r2SCAN predicts that Zr4N5 [Cmcm] has a total magnetic moment per atom of 0.0 μB per atom. r2SCAN+rVV10 predicts that In₄GeTe₄ [Pa3̄] has a total magnetic moment per atom of 0.0 μB per atom. HSE06 predicts that the calcium hafnium oxide Ca₂Hf₃O₈ [C2/m] has a total magnetic moment per atom of 0.0 μB per atom. r2SCAN+rVV10 predicts that the hafnium palladium tin antimonide Hf₇Pd₈Sn₄Sb₄ [I4̄m2] has a total magnetic moment per atom of 0.0 μB per atom. r2SCAN+U gives CsNaMnAs₂O₆ [P2₁/c] a total magnetic moment per atom of 0.0 μB per atom. r2SCAN predicts that Ta2W2As [I4/mmm] has a total magnetic moment per atom of 0.0 μB per atom. r2SCAN predicts that Hg₂GeSe₄ [I4̄] has a total magnetic moment per atom of 0.0 μB per atom. r2SCAN gives the titanium nitride Ti₅N₆ [Cmmm] a total magnetic moment per atom of 0.0 μB per atom. r2SCAN gives rock-salt ZrO [Fm-3m] a total magnetic moment per atom of 0.0 μB per atom. r2SCAN+rVV10 predicts that the copper iron iodide Cu₂FeI₄ [I4̄] has a total magnetic moment per atom of 0.0 μB per atom. r2SCAN predicts that Sr3AlP3 [P63/m] has a total magnetic moment per atom of 0.0 μB per atom. r2SCAN predicts that the V-Cu-Ga compound V₂CuGa₄ [P4/mbm] has a total magnetic moment per atom of 0.0 μB per atom. r2SCAN gives the lutetium molybdenum oxide Lu₂Mo₃O₁₂ [C2/c] a total magnetic moment per atom of 0.0 μB per atom. r2SCAN predicts that the gallium aluminum oxide Ga₃AlO₆ [Cm] has a total magnetic moment per atom of 0.0 μB per atom. r2SCAN+rVV10 gives Mo₂Si₂Te₇ [C2] a total magnetic moment per atom of 0.0 μB per atom. r2SCAN+rVV10 gives the rubidium actinium sulfide RbAcS₂ [R3̄m] a total magnetic moment per atom of 0.0 μB per atom.